First-principles data

Ti-Mn-Fe-Pt compound TiMnFePt (F-43m, no. 216) by optPBE-vdW -> DOS within ~0.2 eV of E$_F$ 0.494 states/eV per atom, Fermi velocity averaged over the Fermi surface 2.992 10⁵ m/s, spin polarisation of the electronic states near the Fermi level 33.70 %, largest atomic spin magnetic moment 3.292 μB